Simulation summary

We ran r2SCAN on L11 PtCu and found that its density of states within about 0.2 eV of the Fermi level is 0.393 states/eV per atom, its mean Fermi velocity is 7.969 10⁵ m/s, its Drude plasma energy (mean over directions) is 7.171 eV, its Drude plasma energy (in the basal plane) is 8.020 eV, its Drude plasma energy (along c) is 5.066 eV and its resistivity times mean free path, ρλ (mean over directions) is 8.303 10⁻¹⁶ Ω m².

We ran r2SCAN on HfMo₃CN₃ (Amm2) (remark: doubtful) and found that its formation energy is -0.58 eV/atom.